DFT results

Al-doped polar orthorhombic HfO₂ (Pca2₁) with Al on 12.5% of cation sites and charge-compensating vacancies on 3.12% of O sites ((001) film, εxx = εyy = -2%, single SQS cell (Hf₂₈Al₄O₆₂)) was studied in r2SCAN+rVV10 (remark: a more distorted form of the stress-free polar phase is lower), where its ECN of Al equals 5.0, its average bond distance of Al to its bonded neighbors equals 1.881 angstrom, its ECN of Hf equals 6.5, its average bond distance of Hf to its bonded neighbors equals 2.105 angstrom, its ECN of O equals 3.2 and its average bond distance of O to its bonded neighbors equals 2.071 angstrom.
an intermediate in the homogeneous gas-phase conversion of NbCl₅ and N₂H₄ into Nb(NH₂NH)Cl₄ and HCl via protolysis (S = 0, reacting bonds present: only the original H-N and the newly formed Nb-N) was studied in ωB97X-D3(BJ), where its ΔS(298 K, 1 bar) relative to separated reactants equals -162.7 J/(mol K), its chlorine–hydrogen interatomic distance for the additional bond joining the reactants equals 1.96 angstrom, its Mayer bond index of the additional Cl–H bond joining the two reactants equals 0.28 and its net charge of the first reactant fragment from Hirshfeld population analysis equals -0.31 e.
Within PBEsol, Mn at the coherent Rh(111)/Ru(0001) interface (1 solute per 0.75 nm², 1:1 surface unit cell match, twist angle 0°, Ru strain -0.6% and -0.6%) (remark: the same calculation in r2SCAN missed its lab check; an idealized interface, with no sites tried inside the Ru; the conductor would break within itself first) is found to have a Rice-Wang embrittlement energy per solute atom, signed negative for embrittlers and positive for cohesion enhancers, solute ending up on the Rh fracture surface of -0.04 eV.
the reaction of the F⁻ anion with Si(OH)₃–OSiF₃ (model compound for SiO₂) that cleaves the Si–O linkage in water (associative attack at 1 molar etchant, with 3 more water molecules included explicitly) was studied in r2SCAN-D4/SMD//B3LYP-D4 (remark: this method missed its lab check; the change with temperature is unreliable), where its log10 of the per-bond transition state theory rate in s⁻¹ at 80 °C in 1 M etchant equals 8.2.
Within r2SCAN+rVV10, the reaction Ge2H6 → GeH2(GeH3)* + H* (opening one of the surface's Si-Ge bonds) on H-terminated Si₀.₅Ge₀.₅(100)-(2×1) (one H per dimer atom) (simulation cell cross-section 1.22 nm²) (remark: one random arrangement of the alloy) is found to have a Ge-Ge separation at the saddle point (bond formed in the reaction) of 3.69 angstrom, a H–Si separation at the saddle point for the bond that forms of 1.71 angstrom, a Ge–H separation at the saddle point for the bond that breaks of 1.62 angstrom, a Ge–Si separation at the saddle point for the bond that breaks of 3.48 angstrom and a lower bound on the saddle-point imaginary frequency of 92 cm⁻¹.
Within scalar-relativistic MP2, the isolated neutral Rb–Au diatomic system (lowest electronic state found, head-on collision, vs. center-of-mass energy) (remark: not checked against measurements) is found to have an apsis of the collision at 1 eV of 2.046 angstrom, an apsis of the collision at 3 eV of 1.930 angstrom, an apsis of the collision at 10 eV of 1.717 angstrom, an apsis of the collision at 30 eV of 1.476 angstrom, an apsis of the collision at 100 eV of 1.199 angstrom and an apsis of the collision at 300 eV of 0.958 angstrom.
The reaction Ru(tmm)(CO)3 → C7H5O3Ru* + H* (by C-H scission; Ru(tmm)(CO)3 = tricarbonyl(trimethylenemethane)ruthenium) at a full inhibitor layer of acetylacetone (enol) (bound by Hacac → C5H7O2* + ½ H2; 2.4 per nm²) on bare (111) face of platinum (supercell area 1.67 nm², p_gas = 10 Pa) was studied in transition-state theory on optB88-vdW//r2SCAN+rVV10 (remark: not checked against measurements; assumes that the H is carried off; with estimated vibrations), where its log10(r_net / s⁻¹) per site at 150 °C, competing reactions neglected equals -27.4, its log10(r_net / s⁻¹) per site at 250 °C, competing reactions neglected equals -22.6 and its log10(r_net / s⁻¹) per site at 350 °C, competing reactions neglected equals -19.2.
The reaction O-H* + Hf(NMe2)4 → O-Hf(NMe2)3* + HNMe2 (Hf(NMe2)4 = tetrakis(dimethylamido)hafnium) at a full inhibitor layer of 1,3-dimethylimidazol-2-ylidene (bound by IMe + H* → C5H9N2*; 0.7 per nm²) on amorphous SiO₂ with 4.1×10¹⁴ OH/cm² (simulation cell cross-section 1.45 nm²) was studied in HSE06-D3(BJ)//r2SCAN+rVV10 (remark: not checked against measurements; from a constrained structure, not a true saddle; one patch of a glass that a learned potential made; the slab has a lower form), where its saddle-point energy relative to the isolated reactants equals -0.66 eV and its activation energy from the adsorbed state equals 0.66 eV.
Within LDA, wurtzite Al0.83Sc0.17N with compensating vacancies on 4.17% of the cation sites and compensating vacancies on 4.17% of the N sites (stress-free, one quasi-random Al38Sc8N46 cell, uniform polarization reversal through the layered hexagonal structure) is found to have a Ps = ΔP/2 along the c axis of 102.7 μC/cm².
Within r2SCAN with HSE06 band edges, a gold dopant on a germanium site in ordered Ge₀.₂₅Si₀.₇₅ (P4̄m2, #115) (atomically ordered alloy) (remark: this method missed its lab check on levels) is found to have a zero-phonon transition energy for electron capture by the q = +1 defect of 0.60 eV, a reorganisation energy λ for electron capture by a centre of charge +1 of 0.11 eV, an avg. phonon energy (e⁻ capture at q = +1) of 31 meV, a lower bound on the Huang–Rhys factor S for electron capture in charge state +1 of 3.7, a classical barrier for electron capture by multiphonon emission at a center of charge +1 of 0.53 eV and an emission FWHM at 300 K for electron capture in charge state +1 of 0.19 eV.
A B atom (bonded to 3 C) of gaseous triethylborane (BEt3) (single molecule in vacuum) was studied in r2SCAN+rVV10, where its boron–carbon bond length equals 1.57 angstrom.
A Ga atom (with a share of the trapped electrons; neighbours O at 1.82, 1.88 and 2.00 Å; H at 1.55 Å; nearest metal Ga at 2.76 Å; 1.55 Å from the defect) at an O vacancy holding one H (charge -1; as H on metal; the missing O was bonded to 1 In and 2 Ga; nearest metals Ga at 1.7 Å, Ga at 1.9 Å, In at 2.0 Å, In at 3.2 Å and Ga at 3.2 Å) in amorphous indium-gallium oxide (3:1 In:Ga) was studied in HSE06 on r2SCAN geometries (remark: such values missed their lab check; a learned potential made the glass; it may ionize in a larger cell; metals trap two of the electrons, and in HSE06 such forms are almost never as stable as charge +1), where its ⁷¹Ga C_Q equals -33.2 MHz and its EFG tensor asymmetry equals 0.69.